DFT results

Ti₃GeO₈ in Cmmm, No. 65 (in the Sn₃GeO₈ lattice) was studied in DFT (PBEsol), where its mean nearest-neighbor separation equals 2.005 Å and its mean Ti-site bond distance (CN = 6) equals 2.034 Å. FeB-type PtY (-1.2% strain applied along the [001] axis) was studied in PET-MAD-S 1.6 (machine-learned potential), where its elastic strain energy equals 0.757 meV/atom and its stress along the uniaxial loading direction (positive for tension) equals -0.951 GPa.